Computed values

Compound, Symmetry, Method, Remark, ΔH_mix relative to PbIn2O4 (Fd-3m) and PbGa2O4 (Fd-3m) [meV per atom]
PbInGaO4, Imma, GGA-PBEsol, doubtful: the cell and its end members may not have kept one structure, -17.77